First-principles data

| Formula | System | Theory | Remark | Result |
|---|---|---|---|---|
| clean (100) surface of TiN | reaction RuCp2 → C10H9Ru* + H* (by C-H scission, with the H going to the surface's N; RuCp2 = bis(cyclopentadienyl)ruthenium) at a full inhibitor layer of bis(dimethylamino)dimethylsilane (bound by SiMe2(NMe2)2 → SiC4H12N* + C2H6N*; 1.1 per nm²), less one molecule per cell,, 1.78 nm² cell | r2SCAN+rVV10 | - | Bader charge of the reacting Ti atom at the transition state 1.86 e; Bader charge of the reacting N atom at the transition state -1.74 e; Bader charge of the reacting C atom at the transition state -0.44 e; Bader charge of the reacting H atom at the transition state 0.35 e |
| a-TiO2 with an OH site density of 4.1 sites/nm² | reaction [C2H3O2]* + Hf(NMe2)4 → NMe2* + [C2H3O2]Hf(NMe2)3* (Hf(NMe2)4 = tetrakis(dimethylamido)hafnium) at a full inhibitor layer of acetic acid (bound by AcOH + OH* → C2H3O2* + H2O; 4.1 per nm²), 1.46 nm² cell | r2SCAN+rVV10 | an unconfirmed saddle; one patch of a glass that a learned potential made | Bader charge of the reacting Ti atom at the transition state 2.30 e; Bader charge of the reacting O atom at the transition state -1.30 e; Bader charge of the reacting Hf atom at the transition state 2.42 e; Bader charge of the reacting N atom at the transition state -1.22 e |